DFT results

1. Ag2BeSiSe4 (I-4), donors: 10, acceptors: 10, bias: 0.3: HSE06 with spin-orbit coupling calculated excess of its least direct gap over that gap 0.01 eV, density-of-states mass of the n side's electrons 0.22 mₑ
2. Rb2NaCaBiSe (P4/nmm), donors: 10, acceptors: 10, bias: 0.3: HSE06 with spin-orbit coupling calculated excess of its least direct gap over that gap 0.00 eV, density-of-states mass of the n side's electrons 0.23 mₑ
3. ZnGa2SiAs4 (I-4), donors: 5, acceptors: 5, bias: 0.3: HSE06 with spin-orbit coupling calculated excess of its least direct gap over that gap 0.02 eV, density-of-states mass of the n side's electrons 0.35 mₑ
4. CdGaAsS (R3m), donors: 5, acceptors: 5, bias: 0.3: HSE06 with spin-orbit coupling calculated excess of its least direct gap over that gap 0.00 eV, density-of-states mass of the n side's electrons 0.12 mₑ
5. Zn2GaSbSe2 (Imm2), donors: 5, acceptors: 5, bias: 0.3: HSE06 with spin-orbit coupling calculated excess of its least direct gap over that gap 0.00 eV, density-of-states mass of the n side's electrons 0.13 mₑ
6. Cd2GeSiAs4 (I-4), donors: 10, acceptors: 10, bias: 0.3: HSE06 with spin-orbit coupling calculated excess of its least direct gap over that gap 0.00 eV, density-of-states mass of the n side's electrons 0.16 mₑ
7. chalcopyrite MgSnAs2 (I-42d), donors: 5, acceptors: 5, bias: 0.3: HSE06 with spin-orbit coupling calculated excess of its least direct gap over that gap 0.00 eV, density-of-states mass of the n side's electrons 0.13 mₑ